DFT results

gaseous SbMe2(NCO), name: (isocyanato)dimethylantimony by binary-encounter-Bethe (BEB) theory on Hartree-Fock orbitals with an ωB97M-V threshold (remark: not checked against measurements) -> total EI cross section (10 eV) 0.218 Å², total EI cross section (12 eV) 0.733 Å², total EI cross section (15 eV) 1.92 Å², total EI cross section (20 eV) 4.76 Å², total EI cross section (30 eV) 9.22 Å², total EI cross section (50 eV) 13.0 Å²